## MgPbSnSe$_3$ in P3m1
PET-OMAD-S (machine-learned potential) results
volume: 25 Å³/atom